Computed values

1. Sb2 U1 (P4/nmm, no. 129): r2SCAN+rVV10 Sb–Sb nearest-neighbor distance 3.05 Å, d_NN(U–Sb) 3.13 Å
2. Au2 Ni1 O6 Sc1 (C2/c, no. 15): r2SCAN+U d_NN(Ni–O) 1.93 Å, d_NN(Au–O) 1.97 Å, d_NN(Sc–O) 2.03 Å